Calculated properties

Pb3Si3C8 (space group R3m), on the lattice of Ge3Si3C8 / DFT (PBEsol) / computed band gap: 0.00 eV
Ru₄CuNi₂Pt (space group P4mm) / HSE06 hybrid DFT / computed band gap: 0.00 eV